Calculated properties

HSE06 hybrid DFT predicts that a H_As center in indium arsenide (InAs) (remark: this charge state isn't settled) has a d_min(H–In), q = +2 of 2.08 Å and a displacement of H from the lattice site in charge state +2 of 0.98 Å. DD-RSH-CAM gives a H_P center in indium phosphide (InP) a d_min(H–In), q = +2 of 2.07 Å, a displacement of H from the lattice site in charge state +2 of 0.86 Å, a d_min(H–In), q = 0 of 1.94 Å and a displacement of H from the lattice site in charge state 0 of 1.36 Å.